Simulation summary

At the r2SCAN+D3(BJ) level, alpha-Bi2SeO5 shows a first-shell O bond distance (max.) of 2.441 Å. According to r²SCAN, Ti5VSn2O2 in Amm2 (at 6 GPa) has a first-shell O bond distance (max.) of 2.079 Å and a (V − V0)/V0 of -3.898 %. According to HSE06+D3, As2SO2 in C2, no. 5 (+3% equibiaxial strain in (001)) has a first-shell O bond distance (max.) of 1.806 Å and an out-of-plane strain normal to (001) of -0.774 %. According to r2SCAN+D3(BJ), PtNO2F6 in Cmmm, no. 65 (under an applied pressure of 2 GPa) has a first-shell O bond distance (max.) of 1.130 Å and a (V − V0)/V0 of -5.749 %. At the HSE06+D3 level, C4H6N4O3Se2 in P-1, no. 2 (under an applied pressure of 2 GPa) shows a first-shell O bond distance (max.) of 1.610 Å and a (V − V0)/V0 of -9.962 %. According to GGA-PBEsol, Fe2YO in Imma, no. 74 has a first-shell O bond distance (max.) of 1.935 Å. At the r2SCAN+D3(BJ) level, SrBi2O4 in C2/m (at 1 GPa) shows a first-shell O bond distance (max.) of 2.278 Å and a (V − V0)/V0 of -3.236 %. At the r2SCAN+rVV10 level, MoOBr2 in C2/m, no. 12 (+1.2% equibiaxial strain in (100)) shows a first-shell O bond distance (max.) of 1.906 Å and an out-of-plane strain normal to (100) of -0.980 %.